Calculated properties

Task: estimate the r2SCAN result for silicon dioxide (Fd-3m, #227) (remark: has imaginary modes).
Answer: electronic contribution to the dielectric constant 2.01, refractive index 1.42, double refraction 0.000, reflectance in the transparent region below the gap 0.030, electronic polarizability 3.04 Å³ per formula unit and highest infrared-active longitudinal optical mode frequency 1291 1/cm
As measured, it has a refractive index of 1.466 (high-temperature cristobalite (cubic), at 589 nm, high-temperature form). As measured, SiO2 (amorphous) has an electronic permittivity of 2.098 (extrapolated from visible refractive index, refractive index dispersion). As measured, SiO2 (quartz, P3121) has a size of the birefringence of 0.009 (approximate value).

Task: estimate the r2SCAN result for thallium pentaphosphide (Pmc21, #26) (remark: signs depend on the cell's orientation).
Answer: e15 component of the piezoelectric stress tensor -0.03 C/m², e24 component of the piezoelectric stress tensor 0.16 C/m², e31 component of the piezoelectric stress tensor 0.08 C/m², e32 component of the piezoelectric stress tensor 0.10 C/m² and e33 component of the piezoelectric stress tensor -0.28 C/m²

Q: What does HSE06 + SOC give for free carriers (electrons) in Cd2BaLi2Ge2 (R-3m, #166)?
A: The absolute Seebeck coefficient S(T = 900 K) at doping level N = 1e+18 cm⁻³ is -18 uV/K, the absolute Seebeck coefficient S(T = 900 K) at doping level N = 1e+19 cm⁻³ is -18 uV/K, the absolute Seebeck coefficient S(T = 900 K) at doping level N = 1e+20 cm⁻³ is -18 uV/K and the absolute Seebeck coefficient S(T = 900 K) at doping level N = 1e+21 cm⁻³ is -17 uV/K.

Task: estimate the HSE06 + SOC result for free carriers (electrons) in pseudobrookite-type TiSc2O5.
Answer: absolute Seebeck coefficient S(T = 300 K) at doping level N = 1e+18 cm⁻³ -778 uV/K, absolute Seebeck coefficient S(T = 300 K) at doping level N = 1e+19 cm⁻³ -580 uV/K, absolute Seebeck coefficient S(T = 300 K) at doping level N = 1e+20 cm⁻³ -382 uV/K and absolute Seebeck coefficient S(T = 300 K) at doping level N = 1e+21 cm⁻³ -194 uV/K